DFT results

| Crystal | System | Method | Remark | ε_∞ perpendicular to c | High-frequency dielectric constant parallel to the c axis |
|---|---|---|---|---|---|
| Mg-Ti co-doped wurtzite GaN with 25% Mg and 25% Ti on the cation sites | 0 GPa, Ga24Mg12Ti12N48 quasirandom supercell, single configuration | DFT (LDA) | the same calculation in r2SCAN+rVV10 missed its lab check | 6.34 | 6.60 |
| Li-Ti co-doped wurtzite GaN with 4.17% Li and 8.33% Ti on the cation sites | 0 GPa, Ga42Ti4Li2N48 quasirandom supercell, single configuration | DFT (PBEsol) | the same calculation in r2SCAN+rVV10 missed its lab check | 6.16 | 6.38 |
| wz-GaN with a cation-site Y concentration of 16.7% | (0001) film, -2% biaxial strain, one Ga40Y8N48 SQS | DFT (LDA) | the same calculation in r2SCAN+rVV10 missed its lab check | 6.03 | 6.25 |
| wurtzite AlN with Si on 6.25% of the cation sites and compensating vacancies on 2.08% of the cation sites | (0001) film at 0% biaxial strain, one quasi-random Al44Si3N48 cell | DFT (PBEsol) | the same calculation in r2SCAN+rVV10 missed its lab check | 4.56 | 4.78 |
| Zn-Mo co-doped wurtzite GaN with 12.5% Zn and 4.17% Mo on the cation sites | 0 GPa, Ga40Zn6Mo2N48 quasirandom supercell, single configuration | r2SCAN+rVV10 | this method missed its lab check | 6.14 | 6.47 |
| Li-Ti co-doped wurtzite AlN with 2.08% Li and 4.17% Ti on the cation sites | 0 GPa, Al45Ti2LiN48 quasirandom supercell, single configuration | DFT (r2SCAN) | the same calculation in r2SCAN+rVV10 missed its lab check | 4.37 | 4.60 |
| wurtzite GaN with Zn on 2.08% of the cation sites and O on 2.08% of the anion sites | 0 GPa, Ga47ZnN47O quasirandom supercell, single configuration | DFT (PBEsol) | the same calculation in r2SCAN+rVV10 missed its lab check | 5.83 | 6.02 |
| Mg-Zr co-doped wurtzite AlN with 4.17% Mg and 4.17% Zr on the cation sites | 0 GPa, Al44Mg2Zr2N48 quasirandom supercell, single configuration | DFT (r2SCAN) | the same calculation in r2SCAN+rVV10 missed its lab check | 4.35 | 4.56 |
| Al0.75Sc0.25N:P (wurtzite, 4.17% of anion sites substituted) | 0 GPa, Al36Sc12P2N46 quasirandom supercell, single configuration | DFT (LDA) | the same calculation in r2SCAN+rVV10 missed its lab check | 5.44 | 5.76 |
| Zn-Hf co-doped wurtzite AlN with 16.7% Zn and 16.7% Hf on the cation sites | (0001) film, +2% biaxial strain, one Al32Zn8Hf8N48 SQS | DFT (r2SCAN) | the same calculation in r2SCAN+rVV10 missed its lab check | 5.06 | 5.29 |
| Ga0.75Sc0.25N (wurtzite, compensated vacancies, cation sites 4.17% vacant, N sites 4.17% vacant) | 0 GPa, Ga34Sc12N46 quasirandom supercell, single configuration | DFT (PBEsol) | the same calculation in r2SCAN+rVV10 missed its lab check | 6.34 | 6.41 |
| wurtzite Ga0.75Sc0.25N with Lu on 2.08% of the cation sites | stress-free, one quasi-random Ga35Sc12LuN48 cell | r2SCAN+rVV10 | this method missed its lab check | 5.71 | 5.85 |
| wz-AlN with a cation-site Sc concentration of 27.1% | (0001) film, +1% biaxial strain, one Al35Sc13N48 SQS | DFT (LDA) | the same calculation in r2SCAN+rVV10 missed its lab check | 5.22 | 5.50 |
| wz-Al0.75Sc0.25N with a cation-site La concentration of 16.7% | (0001) film, +3% biaxial strain, one Al28Sc12La8N48 SQS | r2SCAN+rVV10 | this method missed its lab check | 5.71 | 5.86 |
| vacancy-compensated Mg-doped wurtzite AlN (Mg on 18.8% of cation sites, vacancies on 6.25% of N sites) | 0 GPa, Al39Mg9N45 quasirandom supercell, single configuration | r2SCAN+rVV10 | this method missed its lab check | 4.45 | 4.76 |
| cation-deficient wurtzite Zn0.67Mg0.33O with 4.17% of cation sites vacant to compensate La on 8.33% of cation sites | 0 GPa, Zn26Mg16La4O48 quasirandom supercell, single configuration | r2SCAN+rVV10 | this method missed its lab check | 3.68 | 3.77 |